α-cristobalite SiO2(101) with 4.9 single silanols per nm², band of the wag of NH2 bonded to Hf (one mode per cell) at the reacting site after the step O-HfBr3* + NH3 → O-HfBr2(NH2)* + HBr (earlier: HfBr4 binds at O-H and loses Br as HBr), 1.6 nm² cell | r2SCAN+rVV10 (remark: not checked against measurements; the product may have lower forms; less sure, as it couples to atoms that were held) | infrared intensity (per cell, field normal to the surface) 32 km/mol
Si(100)-(2×1), with one H on each dimer atom, band of the bend of CH bonded to two C and Hf (mixed with the C-C stretch of CH bonded to two C and Hf; the 4th highest in wavenumber of 6 such; 2 modes per cell) at the reacting site after the step Si-H* + Hf(MeCp)2Me(OMe) → Si-Hf(MeCp)2(OMe)* + CH4, 1.2 nm² cell | rev-vdW-DF2 (remark: not checked against measurements; the product may have lower forms) | infrared intensity (per cell, field normal to the surface) 1.2 km/mol
NH2/NH-terminated β-Si3N4(0001) (6.0 NH2 nm⁻², 6.0 NH nm⁻²), band of the bend of NH bonded to two Si (the 3rd highest in wavenumber of 3 such; one mode per cell) at the reacting site after the step N-H* + Si(nPr)Cl3 → N-Si(nPr)Cl2* + HCl, 1.5 nm² cell | PBEsol (remark: not checked against measurements; the product may have lower forms) | infrared intensity (per cell, field normal to the surface) 0.6 km/mol